Calculated properties

Within PBEsol ΔSCF on r2SCAN+rVV10 geometries, an Al atom (in C2H6Al; bonded to 2 C, and to 2 O of the surface) of the adsorbed product of the step O-H* + AlMe3 → O-AlMe2* + CH4 on hydroxylated α-Al2O3(0001), with 15.3 bridging OH per nm² (coverage 0.73 per nm²) (remark: not checked against measurements; the product may have lower forms) is found to have a XPS chemical shift of Al 2p3/2 with respect to Al bound to 3 C in gaseous trimethylaluminium of -2.57 eV.
Within PBE0-D3(BJ)/SMD//B3LYP-D4, rupture of the silicon–oxygen bond of the low-k organosilicate model compound Si(CH$_{3}$)$_{2}$(OH)-OH by the HF$_{2}$⁻ anion in an aqueous medium (3 additional explicit H₂O, etchant at 1 mol L⁻¹, associative reaction path) (remark: this method missed its lab check) is found to have a ΔG(separated reactants → reactant complex) at 25 °C of 14.4 kJ mol⁻¹, a Gibbs energy of activation for TS1 measured from the separated reactants (Si-F formation and H transfer, 25 °C) of 70.3 kJ mol⁻¹, a free energy ΔG of the reaction intermediate referenced to infinitely separated reactants (adduct, 25 °C) of 53.8 kJ mol⁻¹, a Gibbs free energy of TS2 (Si–O bond cleavage) relative to the separated reactants at 25 °C of 55.9 kJ mol⁻¹ and a Gibbs free energy of the product complex relative to the separated reactants at 25 °C of 9.0 kJ mol⁻¹.
the reaction SiH3N(CH3)2* → SiH2N(CH3)2* + H* on Co/Si-terminated CoSi(100) was studied in RPBE//rev-vdW-DF2 (remark: it probably has a faster way to split), where its activation energy (E$_{a}$) relative to the adsorbed reactant state equals 0.08 eV and its E$_{a}$,app (from the gas-phase reactant) equals -0.73 eV.
Within PBEsol on HSE06 geometries, a pair made of aluminum on a lattice site and indium on a lattice site (Al$_\text{Si}$–In$_\text{Si}$) in Si (charge -1, spin 1/2, about C3v symmetry, nucleus: Si with 3 Si at 2.34 to 2.35 Å and 1 Al at 2.39 Å, 2.39 Å from the atom with the most spin, mean of 3 alike) is found to have a site spin magnetisation (Voronoi-cell integration) of 0.027 electrons.
Within rev-vdW-DF2, substitutional Ge on one Si site 3.0 Å below the Si-terminated NiSi$_{2}$(111) surface is found to have a Ge height above the topmost atoms of the clean surface of -3.01 Å, an off-center displacement of Ge of 0.03 Å, a closest germanium–nickel contact distance of 2.40 Å, a closest germanium–silicon contact distance of 2.75 Å, a net charge on germanium (Bader partitioning) of 0.22 e and a maximum host-atom displacement Δr$_{max}$ of 0.11 Å.
the gas-phase reaction IrCp(C2H4)2 → Ir(C2H4)2 + Cp was studied in a collision-limit estimate on ωB97M(2)//PBE0-D3(BJ) (remark: not checked against measurements; far from the other functionals), where its log10 of an upper bound on the high-pressure rate constant in s⁻¹ at 200 °C equals -23.7, its log10 of an upper bound on the high-pressure rate constant in s⁻¹ at 300 °C equals -16.1 and its log10 of an upper bound on the high-pressure rate constant in s⁻¹ at 400 °C equals -10.7.
ZrNi$_{2}$Si$_{2}$ (space group I4/mmm) was studied in HSE06 (remark: not checked against measurements), where its a-axis ρ₀λ figure of merit in the constant-mean-free-path approximation equals 11.9 ×10⁻¹⁶ Ω m², its ρ₀λ product along c (constant mean free path approximation) equals 7.22 ×10⁻¹⁶ Ω m² and its ρλ averaged over directions at constant λ equals 9.77 ×10⁻¹⁶ Ω m².
Within optB88-vdW//rev-vdW-DF2, the MoOCl$_{4}$ + Si → MoOCl$_{3}$ + SiCl reaction with all species adsorbed on Mo(321) (remark: the same calculation in rev-vdW-DF2 missed its lab check; close to its periodic image, so may depend on the cell's size; only an estimate, as no saddle converged; further bonds break past the saddle) is found to have a barrier height from the separately adsorbed reactants of 0.28 eV.
Within ωB97M-V//ωB97X-D3(BJ), the reactant complex of the gas-phase protolysis WH2Cp2 + HI → WHCp2I + H2 (in the singlet electronic state) (remark: not checked against measurements) is found to have a ΔH(298 K) relative to separated reactants of -28.4 kJ mol⁻¹.
A pair made of substitutional hafnium on the silicon site and a silicon-on-nitrogen antisite (Hf$_\text{Si}$–Si$_\text{N}$) in beta-Si$_{3}$N$_{4}$ (charge +3, Cs symmetry, atom: the defect's Si, with 4 N and 1 Si as neighbours) was studied in r2SCAN (remark: further local modes may be missing), where its largest wavenumber from the one-atom partial Hessian (rest of the lattice frozen) equals 711 1/cm, its second-highest vibrational wavenumber from the single-atom partial Hessian (all other atoms frozen) equals 552 1/cm and its lowest vibrational wavenumber from the single-atom partial Hessian (all other atoms frozen) equals 471 1/cm.
An In atom (bonded to 6 O; 3.58 Å from the defect) at an O vacancy (charge +2; the missing O was bonded to 4 In; nearest metals In at 2.3 Å, In at 2.4 Å, In at 2.5 Å, In at 2.6 Å and In at 3.6 Å) in a-In–Ga–Zn–O with cation ratio In:Ga:Zn = 3:1:1 was studied in r2SCAN (remark: such values missed their lab check, which had only other elements; a learned potential made the glass; the sign means little, as η is near 1), where its ¹¹⁵In NMR quadrupolar coupling parameter C_Q equals -126 MHz and its electric field gradient asymmetry parameter equals 0.95.
the gas-phase reaction SiHBr3 → SiBr3 + H was studied in r2SCAN+rVV10//PBE0-D3(BJ) (remark: not checked against measurements), where its ΔH_298K of reaction equals 347.5 kJ mol⁻¹.